Task: estimate the vdW-DF-cx result for Al5As4P in R3m, no. 160 (biaxially strained by -1% in the (0001) plane).
Answer: conduction-band effective mass 0.32 m_e

Task: estimate the GGA-PBE result for C6Si5Sn in P3m1, no. 156 (biaxially strained by +2.4% in the (0001) plane).
Answer: conduction-band effective mass 0.40 m_e

Q: What does r²SCAN give for wurtzite AlN in P63mc (-1.6% uniaxial strain along [0001])?
A: The conduction-band effective mass is 0.31 m_e.

Task: estimate the vdW-DF-cx result for Mo4S7Se in Cm, no. 8 (remark: doubtful).
Answer: conduction-band effective mass 0.56 m_e

Q: What does DFT-LDA give for barium titanium tin oxide (Ba4TiSnO8) in C2/m, no. 12 (remark: doubtful)?
A: The conduction-band effective mass is 2.13 m_e.

Task: estimate the GGA-PBE result for C2HfSi in P63mc, no. 186.
Answer: conduction-band effective mass 0.33 m_e

Q: What does SCAN give for AsCuS2 in P3m1, no. 156 (remark: doubtful)?
A: The conduction-band effective mass is 0.16 m_e.

Q: What does GGA-PBEsol give for 4H-C?
A: The conduction-band effective mass is 0.50 m_e.
In experiments on C (diamond, Fd-3m), the electron mass is 0.386 m_e (single crystal, conductivity, time-resolved cyclotron resonance).

Q: What does LDA+U give for barium strontium titanium oxide (BaSr2Ti3O9) in P-3m1, no. 164?
A: The conduction-band effective mass is 0.60 m_e.

Q: What does PBE+rVV10L give for As2O2PbTe2 in R-3m, no. 166 (remark: doubtful)?
A: The conduction-band effective mass is 0.16 m_e.

Q: What does GGA-PBEsol give for Ga3P2N in Cc?
A: The conduction-band effective mass is 0.12 m_e.

Task: estimate the rev-vdW-DF2 result for zinc tin oxide (ZnSnO2) in P4/nmm, no. 129.
Answer: conduction-band effective mass 0.37 m_e

Q: What does PBE+D3(BJ) give for cadmium telluride (CdTe)?
A: The conduction-band effective mass is 0.06 m_e.
As measured, it has an electron mass of 0.096 m_e (298 K, density-of-states).

Q: What does GGA-PBE give for O8Si3Ti in C2/m, no. 12 (cell parameters taken from GeSi3O8) (remark: doubtful)?
A: The conduction-band effective mass is 2.31 m_e.

Task: estimate the GGA-PBE result for Al3As2Ga2P3 in Imm2, no. 44 (remark: doubtful).
Answer: conduction-band effective mass 0.38 m_e

Task: estimate the mBJ result for tungsten oxide (WO3) in Cmcm, no. 63.
Answer: conduction-band effective mass 0.49 m_e
Experimentally, WO3 (P21/c) has an electron mass of 0.9 m_e (298 K, approximate value).

Q: What does optB88-vdW give for TiC2O6 in C222?
A: The conduction-band effective mass is 2.02 m_e.

Task: estimate the GGA-PBE result for Ba2PbHf3O9 in P4/mmm (-0.75% biaxial strain in the (110) plane).
Answer: conduction-band effective mass 0.92 m_e

Task: estimate the GGA-PBE result for CsTlF2 in P4/mmm.
Answer: conduction-band effective mass 0.48 m_e

Q: What does DFT-LDA give for gallium aluminum phosphide (GaAl7P8) in Pm, no. 6?
A: The conduction-band effective mass is 0.32 m_e.

Q: What does mBJ give for LiPF6 in R-3 (+2% biaxial strain in the (0001) plane)?
A: The conduction-band effective mass is 1.64 m_e.

Q: What does revTPSS give for GeO4Si in Cc, no. 9 ((100)-plane biaxial strain: +2%, cell clamped out of plane)?
A: The conduction-band effective mass is 0.56 m_e.

Task: estimate the GGA-PBEsol result for Sc3InN4 in Cmmm (-1.2% biaxial strain in the (001) plane).
Answer: conduction-band effective mass 0.28 m_e

Q: What does RPBE give for K2NiF4-type O4Sr2Zr ((001)-plane biaxial strain: +2.4%, cell clamped out of plane) (remark: doubtful)?
A: The conduction-band effective mass is 0.59 m_e.